Simulation summary

## GaAlAs2 [Cm]
HSE06@PBE results
computed widest gap near the Fermi level: 1.686 eV
computed gap between filled and empty levels: 1.686 eV